At the HSE06-D3(BJ)//r2SCAN+rVV10 level, the etch step (*CH2)SiF(CH3)2 + HCl(g) → *CH3 + SiClF(CH3)2(g) (HCl breaking the last Si-C back bond) on SiO₂(101) surface in the α-cristobalite phase with a silanol number of 4.9 OH/nm² (single silanols) (simulation cell of 1.63 nm²) shows a calculated energy gap E_g of the thin slab with its surface states prior to the reaction of 7.31 eV, an energy of the highest occupied state of the initial slab, referenced to vacuum of -8.31 eV, a vacuum-referenced lowest unoccupied eigenvalue of the slab prior to the step of -1.00 eV, a calculated thin-slab energy gap at the reaction saddle point, taking surface states into account of 6.56 eV, a calculated thin-slab E_gap incl. surface states after reaction and desorption of any volatile product of 7.56 eV and a highest occupied eigenvalue of the reacted slab, referenced to the vacuum level, with no gas-phase products present of -8.83 eV.